DFT results

| Compound | Symmetry | System | Method | Remark | Result |
|---|---|---|---|---|---|
| Ti4PSb3 | Cmmm | - | DFT-PBEsol | - | volume 19.4 Å³/atom |
| La4PAsSb2 | P2/m | - | DFT-HSE06 | - | density of states within about 0.2 eV of the Fermi level 0.058 states/eV per atom |
| La2Ge2Se | R-3m | at a pressure of 6 GPa | r2SCAN+SOC | - | density of states within about 0.2 eV of the Fermi level 0.323 states/eV per atom |
| Au2AgIn2Sn | P-4m2 | ε_biax = -2.25% in the (001) plane, all other strains zero | HSE12s | - | lowest optical phonon at the zone centre (negative if imaginary) 41.99 cm⁻¹ |
| Y6MoO12 | R-3 | - | DFT (LDA) | doubtful: it includes the strain energy of another functional's geometry | formation energy -3.67 eV/atom |
| Ir3In | Pm-3m | on the lattice of Pt3In | DFT (LDA) | - | density of states within about 0.2 eV of the Fermi level 1.119 states/eV per atom |
| Ga4PAs3 | P-4m2 | - | GFN1-xTB (tight binding) | - | volume 23.6 Å³/atom |
| Cs3RbN6Br2 | P4 | - | DFT-PBEsol | - | static dielectric constant 7.2 |
| Co3Ag2Sn | C2/m | - | DFT-PBEsol | - | formation energy 0.26 eV/atom |
| FrYSe2 | R-3m | - | DFT-r2SCAN | - | static dielectric constant 12.1 |
| TaGaP | P4/nmm | - | DFT-PBEsol | - | lowest optical phonon at the zone centre (negative if imaginary) 94.17 cm⁻¹ |
| Ta5W | Cmmm | - | DFT-PBEsol | - | volume 17.3 Å³/atom |
| In4GaSb5 | Imm2 | -1.2% biaxial strain in the (001) plane | DFT-r2SCAN | - | lattice constant a 4.530 Å; lattice constant b 22.61 Å; lattice constant c 6.535 Å; density 5.645 g/cm³; mean distance to the nearest neighbour 2.756 Å; shortest distance from Sb to its first shell of neighbours 2.655 Å |
| ZnAs2 | P-3m1 | - | optPBE-vdW | doubtful | density of states within about 0.4 eV of the Fermi level 0.400 states/eV per atom |
| Heusler MnPd2Ge | - | - | MACE-MPA-0 (machine-learned potential) | - | lowest optical phonon at the zone centre (negative if imaginary) 104.7 cm⁻¹ |
| PdSbSe | Pmn21 | - | DFT-r2SCAN | - | density of states within about 0.2 eV of the Fermi level 0.482 states/eV per atom; Drude plasma energy (mean over directions) 4.151 eV; resistivity times mean free path, ρλ (mean over directions) 16.68 10⁻¹⁶ Ω m² |